Bi substituting for Zr in ZrGe2SiO8 (C2/m) (1 in 4) was studied in PBE0@PBE, where its calculated gap between the highest occupied and lowest unoccupied levels equals 1.733 eV, its net spin magnetisation per cell equals 0.998 Bohr magnetons and its maximum site-projected spin moment equals 0.228 Bohr magnetons.
Within DFT (PBE), Cu3Au-type PtCu3(111) (8.6 Å film) is found to have a mean distance to the closest neighbouring atom of 2.605 angstrom, a distance between the top and bottom atomic planes of the slab of 6.436 angstrom and a shortest nearest-neighbor distance of 2.597 angstrom.
Within HSE06@PBE, 3C-silicon carbide (F-43m) is found to have a calculated largest energy gap near the Fermi level of 2.260 eV and a calculated gap between the highest occupied and lowest unoccupied levels of 2.260 eV. When it is measured, the band gap is 2.2 eV (3C, bulk).
RuGeO4(010) (Cmmm) (6.3 Å film) was studied in DFT (r2SCAN) (remark: doubtful: it includes the strain energy of another functional's geometry), where its surface energy γ equals 1.28 J/m^2.